Simulation summary

With DFT-HSE06, we obtain for sodium in an interstitial position complexed with a tin dopant on a silicon site in quartz (silica) in P3$_{2}$21 (charge 0, spin 1/2, about C1 symmetry, nucleus: Na with 6 O at 2.19 to 2.42 Å, part of the defect, 2.89 Å from the atom with the most spin) (remark: the isotropic part lacks core polarization) an isotropic part of the sodium-23 hyperfine tensor of 1.35 MHz and an axial component (A∥ − A$_{iso}$)/2 of the sodium-23 hyperfine tensor of 0.37 MHz.